Computed values

Compound, Space group, System, Functional, Remark, Result
Ta₂N, P3̄1m, "bismuth diffusion by exchange with a vacancy, on the Ta sublattice, in a pair with one Ta vacancy", RPBE on r²SCAN geometries, the same calculation in r2SCAN missed its lab check, E_a for diffusion at constant c_v 2.64 eV
(0001) face of bare cobalt, -, "ordered monolayer of the thiol C11H25NS (R-SH → RS* + ½ H2, R = 11-aminoundecyl), surface density 5.44 molecules per nm², 2 in each cell", r²SCAN+rVV10 on rev-vdW-DF2 geometries, not checked against measurements; uncertain by about 0.2 μB, change in the ferromagnetic slab's spin magnetic moment on monolayer formation 0.1 μB per molecule